{"compound": "rutile germanium dioxide", "system": "Hg dopant on a Ge site, charge +1, spin 1/2, about D2h symmetry, nucleus: Ge with 6 O at 1.83 to 1.91 Å, 3.5 Å from the atom with the most spin, mean of 4 alike", "method": "r²SCAN on HSE06 geometries", "C_Q(⁷³Ge) [MHz]": 25.3, "site spin magnetisation (Voronoi-cell integration) [electrons]": 0.000}